Formula  Case  Method  Remark  Conduction band minimum below the vacuum level [eV]
Sb2SeTe2  sheet, +1.2% biaxial strain in its plane  LDA  doubtful  4.56
InSbSeTe2  sheet, on the lattice of BiSbSeTe2  revTPSS  doubtful  4.49
In2SeS  isolated sheet  PBEsol  doubtful  4.56
GeBi2STe3  isolated sheet, +3% uniaxial strain in its plane, at right angles to a shortest lattice vector  PBE  doubtful  5.07
Pb2SSe  isolated sheet, +2% uniaxial strain in its plane, at right angles to a shortest lattice vector, other dimensions held  HSE06@PBE  doubtful  2.92
Ga4SeS3  isolated sheet, +0.8% uniaxial strain in its plane, at right angles to a shortest lattice vector  HSE06@PBE  doubtful  3.56
WS2  sheet, +0.5% biaxial strain in its plane  PBEsol  -  3.90
In6TeS5  isolated sheet, -1.5% uniaxial strain along a shortest lattice vector  PBE  doubtful  4.33